Computed values

compound & space group & case & theory & remark & result \\
\hline
Si2H6 adsorbed on Ru/Si-terminated CsCl-type RuSi(110) precovered with 3.1 PF3 per nm² & - & surface cell area 0.97 nm² & rev-vdW-DF2 & this method missed its lab check on clean surfaces; an adsorbate has partly split; it may split as it lands & E$_{ad}$ (negative = bound) -2.21 eV; weakening of adsorption relative to the clean surface (positive if weaker) 0.63 eV \\
rhodium interstitial in amorphous CaMgSi$_2$O$_6$ & - & charge state 0, averaged over cells & r2SCAN meta-GGA & a learned potential made the glass & atoms-in-molecules charge of Rh in the pre-migration state -0.04 e; total magnetization at the starting point of the migration path 1 μB; nearest-neighbor distance of Rh in the initial state of migration 2.05 Å; deformation energy of the glass, initial site of the hop 2.54 eV \\
gaseous InF3(NCMe) & - & name: (acetonitrile)trifluoroindium & binary-encounter-Bethe (BEB) theory on G0W0 levels//ωB97X-D3(BJ) & not checked against measurements & incident electron energy at maximum ionization cross section 102 eV \\
the reaction HI* → H* + I* on Mo(110) precovered with 1.7 C6H6 per nm² & - & 1.75 nm² cell & RPBE//rev-vdW-DF2 & not checked against measurements & surface reaction energy ΔE, each adsorbate in its own cell -2.35 eV \\
fluorinated bixbyite Y2O3(111), with 3.1 F per nm² & - & reaction YI* + F* + HI(g) → YI2* + HF(g) at a top Y atom (originally bonded to 3 O and 3 F), 1.94 nm² cell & HSE06-D3(BJ)//r2SCAN+rVV10 & not checked against measurements; a state may be metastable & ligand-uptake reaction energy -0.07 eV \\
C-for-Si substitution in the near-interface region of the Al$_2$O$_3$/4H-SiC(0001) stack & - & in 4H-SiC, 0.6 Å from C-face Al$_2$O$_3$/4H-SiC(000$\bar{1}$) interface 2, site coordinated by 4 C & HSE06 hybrid DFT & one site in one model & net spin magnetic moment in charge state 0 0.00 μB; shortest bond length of the C atom, to C, charge state 0 1.364 Å; IAO charge of the C atom, charge state 0 -0.31 e \\
amorphous oxide of Ga and Zn in the atomic ratio 5:1 & - & O atom (bonded to 3 Ga; 3.21 Å from the defect) (the lower in coupling of 2 such) at an O vacancy (charge 0; the missing O was bonded to 3 Ga; nearest metals Ga at 1.6 Å, Ga at 1.6 Å, Ga at 2.9 Å, Zn at 3.7 Å and Ga at 3.7 Å) & r2SCAN meta-GGA & such values missed their lab check; a learned potential made the glass & ¹⁷O quadrupolar coupling constant C_Q 4.59 MHz; quadrupole asymmetry parameter η 0.39 \\
HfSiO4 & I41/amd & Cu on Hf's site, net spin 4 μB at charge +1 and 3 μB at charge 0 & r2SCAN + one-dimensional multiphonon theory with HSE06 coupling & the same atoms are lower as another defect; the spin is unsure; one charge would lose its carrier to a band; such values missed their lab check badly, and real capture can be far faster & direct nonradiative multiphonon hole capture cross section at T = 300 K, initial charge state 0 4e-18 cm² \\
hydroxylated hexagonal La2O3(0001), with 10.0 OH per nm² & - & band of the antisymmetric C-H stretch of CH3 bonded to Si (6 modes per cell) at the reacting site after the step O-H* + SiMe3(NMe2) → O-SiMe3* + HNMe2, 1.2 nm² cell & DFT (PBEsol) & one of several forms of this termination; the product may have lower forms & mean length of the bonds involved in the stretch 1.105 Å \\
α-Al2O3 & R-3c & C on O's site, net spin 0 μB at charge +4 and 1 μB at charge +3 & HSE06 hybrid DFT & it has rearranged away from the named sites; the same atoms are lower as another defect; an unsure charge correction; such values missed their lab check & reorganization energy in charge state +4, from the optimized geometry of charge state +3 1.68 eV; S$_{HR}$ in charge state +4, from the geometry of charge state +3 27; effective harmonic phonon energy of the q = +4 potential energy curve in the +4/+3 configuration coordinate diagram 56 meV; reorganization energy in charge state +3, from the optimized geometry of charge state +4 1.93 eV; S$_{HR}$ in charge state +3, from the geometry of charge state +4 29; effective harmonic phonon energy of the q = +3 potential energy curve in the +4/+3 configuration coordinate diagram 61 meV \\
solid Fe(C7H5Cl2)(C5H5) (C7H5Cl2 has SMILES ClC(Cl)=C[c-]1cccc1) & - & molecular crystal, SG P21/c, 4 f.u./primitive cell & PBE0-D4//rev-vdW-DF2 & the same calculation in rev-vdW-DF2 missed its lab check on differences between like compounds; melting and decomposition are ignored; this method overstates metal-organics' vapor pressures, on average over tenfold & log10(p$_{vap}$/Pa) at 25 °C 0.7; log10(p$_{vap}$/Pa) at 50 °C 2.0; log10(p$_{vap}$/Pa) at 100 °C 3.9; log10(p$_{vap}$/Pa) at 150 °C 5.4; temperature for a sublimation pressure of 1 Torr 327 K \\
TaN(001)/amorphous Al$_2$O$_3$/TaN(001) with an excess of 4.8 O atoms nm⁻² & - & O atom (bonded to 3 Al at 1.80 to 1.82 Å; 5.2 Å from the defect's centre; 3.8 Å into the amorphous Al2O3 from the electrode's outer plane) at an O vacancy (2.0 Å into the amorphous Al2O3 from the electrode's outer plane) in a stack & PBEsol ΔSCF on r2SCAN geometries & atoms' shifts narrowly missed their lab check; one small model of the interface; the stack has a lower, rebuilt form; includes a wider rearrangement of the stack & O 1s core-level shift relative to the same atom in the defect-free structure 0.04 eV; initial-state contribution to the O 1s core-level shift relative to the same atom without the defect 0.06 eV; final-state contribution to the O 1s core-level shift relative to the same atom without the defect -0.02 eV \\
amorphous oxide of In and Ga in the atomic ratio 1:2 & - & Ga atom (bonded to 4 O; 3.22 Å from the defect) at an O vacancy holding one H (charge +1; as H on metal; the missing O was bonded to 1 In and 2 Ga; nearest metals Ga at 1.7 Å, In at 2.0 Å, Ga at 2.6 Å, Ga at 3.3 Å and In at 3.4 Å) & r2SCAN meta-GGA & such values missed their lab check; a learned potential made the glass & ⁷¹Ga quadrupole coupling constant (C_Q) 11.3 MHz; quadrupole asymmetry parameter η 0.72 \\
beta-Ga$_2$O$_3$ & - & molybdenum-for-gallium substitution, tetrahedral Ga site, charge state +1, 2 unpaired electrons, free-carrier scattering excluded, 1×10²⁰ cm⁻³ defects, direction-averaged & r2SCAN + T-matrix and Boltzmann transport & this method missed its lab check on dopants that give free carriers; the defect's scattering is probably a little low; leaves out scattering by the defect's spin or reorientation & lattice thermal conductivity at 300 K with a boundary scattering length of 20 nm 5.30 W/(m K); lattice thermal conductivity at 300 K with a boundary scattering length of 100 nm 7.75 W/(m K); lattice thermal conductivity at 300 K with a boundary scattering length of 1000 nm 10.7 W/(m K) \\
scandium and vanadium co-doped tetragonal-phase Hf$_{0.5}$Zr$_{0.5}$O$_2$ (P42/nmc), at 9.38% and 9.38% of cation sites, respectively & - & 0 GPa, Hf$_{13}$Zr$_{13}$Sc$_3$V$_3$O$_{64}$ quasirandom supercell, single configuration & r2SCAN+rVV10 & the tetragonal cell is distorted, and is tetragonal only on average & average Z*$_{Born}$(Sc) 4.11 e; average Z*$_{Born}$(Hf) 5.37 e; average Z*$_{Born}$(Zr) 5.44 e; average Z*$_{Born}$(V) 5.01 e; average Z*$_{Born}$(O) -2.62 e \\
LiF(100) slab & - & ligand transfer F* + SiHCl(CH3)2 → H* + SiFCl(CH3)2, which hands H to a top Li atom (originally bonded to 5 F), 1.18 nm² surface cell & HSE06-D3(BJ)//r2SCAN+rVV10 & not checked against measurements; a surface atom is also pulled from its site; the product has a lower form & net reaction energy including product desorption, relative to the separated reactants 3.12 eV; desorption energy of the volatile product 1.02 eV \\
the first transition state in the aqueous oxidation of the Si-Ge bond of SiH2(OH)-GeH3 (a cluster model of SiGe) by H2O2 with NH3 & - & 3 further explicit waters, etchant at 1 mol/L, its parts already together, multistep oxidation; at this point: Si-O forms and H transfer & B3LYP-D4/C-PCM & - & Si–Ge(leaving group) distance 2.397 Å; absolute value of the imaginary frequency 776 cm⁻¹; silicon–oxygen separation along the forming bond 2.426 Å; angle between the incoming and leaving groups at the reaction center 78 deg \\
amorphous oxide of Ga and Zn in the atomic ratio 1:2 & - & O atom (of a hydroxyl; neighbours Ga at 1.90 Å (which has 4 O), Ga at 2.24 Å (5 O), Zn at 2.28 Å (4 O); H at 0.979 Å; 0.98 Å from the defect) at interstitial H (charge +1; as a hydroxyl; nearest metals Ga at 2.4 Å, Zn at 2.5 Å, Zn at 2.5 Å, Zn at 2.7 Å and Zn at 2.7 Å), broadening = 1 eV, energy calibrated to expt. ZnO peak & r2SCAN with a full core hole & such values missed their lab check; a learned potential made the glass; includes a lasting rearrangement of the glass & oxygen K-edge XAS onset (0.25 Mb cross-section threshold) 533.77 eV; centroid energy of the O K-edge absorption spectrum between 528 and 548 eV 539.46 eV; O K-edge NEXAFS peak energy (sole peak) 538.3 eV \\
the reaction Ir(C2H4)2(Cp)* → Ir(C2H4)2* + (Cp)* on Ir(111) precovered with 1.2 (Cp) per nm² & - & 1.61 nm² cell & RPBE//rev-vdW-DF2 & the clean surface's value is doubtful; DFT didn't follow the whole path; it binds differently on the clean surface & coverage-induced shift of the transition-state energy from its clean-surface value, both relative to the gas phase 0.96 eV \\
amorphous oxide of In and Ga in the atomic ratio 3:1 & - & In atom (bonded to 5 O; 3.29 Å from the defect) at an O vacancy holding one H (charge +1; as H on metal; the missing O was bonded to 4 In; nearest metals In at 1.9 Å, In at 2.3 Å, In at 2.6 Å, In at 2.8 Å and In at 3.3 Å) & LAK on r2SCAN geometries & such values missed their lab check, which had only other elements; a learned potential made the glass & quadrupole coupling constant C_Q of ¹¹⁵In 140 MHz \\
Ti2AlN & P63/mmc & O trapped at a vacancy of Ti & r2SCAN+rVV10 on rescaled r2SCAN geometries & not checked against measurements & log10 of the vacancy concentration per host atom required to trap 50% of the O at 100 °C -2.8; log10 of the vacancy concentration per host atom required to trap 50% of the O at 400 °C -1.8; log10 of the vacancy concentration per host atom required to trap 50% of the O at 800 °C -1.3 \\
Ti$_5$Si$_3$ & P6$_3$/mcm & Mn$_5$Si$_3$ structure, under uniaxial tensile stress along [10$\bar{1}$0] & DFT (PBEsol) & - & σ$_{true}$ (tension, ε = 15%) 25.5 GPa; σ$_{true}$ (tension, ε = 17.5%) 27.4 GPa \\
monoclinic HfO2 & P21/c & Ba on Hf's site next to interstitial Cu, charge -1, atom: O with 2 Hf at 1.99 to 2.11 Å, 1 Cu at 2.04 Å and 1 Ba at 2.46 Å, 2.0 Å from the defect & r2SCAN meta-GGA & - & ground-state q$_{Bader}$(O) -1.27 e; Δq$_{Bader}$(O) relative to the pristine bulk 0.03 e \\
Cl diffusion within the Σ5 symmetric tilt grain boundary with (210) boundary plane and [001] tilt axis in fcc Ag & - & - & DFT (PBEsol) & the same calculation in r2SCAN missed its lab check & activation energy Q for diffusion parallel to [001], incl. any defect formation 0.58 eV; activation energy Q for diffusion parallel to [1$\bar{2}$0], incl. any defect formation 0.75 eV \\